First-principles data

Within DFT (r2SCAN), FePd9Ag2 [P4/mmm] is found to have a states at the Fermi level per eV per atom of its element (Fe 3d) of 0.61, a states at the Fermi level per eV per atom of its element (Pd 4d) of 0.88 and a states at the Fermi level per eV per atom of its element (Ag 4d) of 0.089. Within r2SCAN+rVV10, RbHBrCl [Cm] is found to have an electron effective mass of 0.45 electron masses. Within DFT (r2SCAN), Hf6CrAl2 [P-62m] is found to have a states at Fermi level with spin-orbit coupling of 0.77 per eV per atom and a cohesive energy with spin-orbit coupling of 5.38 eV/atom. ordered Hf0.5Ti2.5In [I4/mmm] was studied in DFT (r2SCAN), where its nearest neighbours (Hf–Ti) equals 2.88 Å, its nearest neighbours (Ti–Ti) equals 2.88 Å and its nearest neighbours (Ti–In) equals 2.94 Å. Within r2SCAN+rVV10 shifted to the HSE06 gap, C5H4Br2S4 [P21/c] is found to have an onset of direct absorption at 1 per μm of 3.09 eV, a calculated onset above band gap of 0.04 eV, an onset of direct absorption at 10 per μm of 3.10 eV, a direct absorption at 589 nm of 0.00 per μm and an efficiency of an ideal solar cell 0.5 μm thick by direct absorption of 3.5 %. Within DFT (r2SCAN), AuAsO4 [I-4] is found to have a shear modulus of 36.9 GPa, a Young's modulus of 91.2 GPa, a Poisson ratio of 0.24, a density of 6.85 g/cm³, a hydrostatic bulk modulus of 54.8 GPa and a universal anisotropy index of 2.7. Ac2CoFeO6 [P4/mmm] was studied in r2SCAN+U, where its electrons per atom (filled shells, Co 3d) equals 7.1, its band centre from the valence band top (filled shells, Co 3d) equals -2.66 eV, its electrons per atom (filled shells, Fe 3d) equals 5.6, its band centre from the valence band top (filled shells, Fe 3d) equals -5.76 eV, its electrons per atom (filled shells, Ac 6d) equals 1.0 and its band centre from the valence band top (filled shells, Ac 6d) equals -3.07 eV. LaIr4In [F-43m] was studied in DFT (r2SCAN), where its absorption of a small sphere in water (400 to 700 nm) equals 13 μm²/μm³ and its absorption of a small sphere in water (700 to 1350 nm) equals 3.6 μm²/μm³.